Calculated properties

At the PBE+U level, Td-tungsten ditelluride shows a spin moment of tungsten of 2.69 Bohr magnetons.